We ran DFT-r2SCAN on hexagonal Sr3Ta2O3S4 in No. 173 and found that its density ρ is 5.337 g/cc, its nearest-neighbor distance averaged over all atoms is 2.277 Å, its a-axis lattice constant is 10.08 Å, its unit cell dimension c is 5.661 Å and its mean Sr-site bond distance (CN = 2) is 2.500 Å.

When hexagonal dinickel boride (Ni2B) in No. 194 is calculated with MACE-MPA-0 (machine-learned potential) (remark: without LO-TO splitting), the ω_max(Γ) is 606 cm^-1.

When Mn3Ni in Pm-3n is calculated with DFT-PBEsol, the density ρ is 8.979 g/cc, the nearest-neighbor distance averaged over all atoms is 2.242 Å, the a-axis lattice constant is 4.356 Å and the mean Mn-site bond distance (CN = 14) is 2.531 Å.

When monoclinic B2S2O9 in No. 5 (+1.5% equibiaxial strain in (001)) is calculated with SevenNet-0+D3(BJ) (machine-learned potential), the V/N is 11 Å³/atom.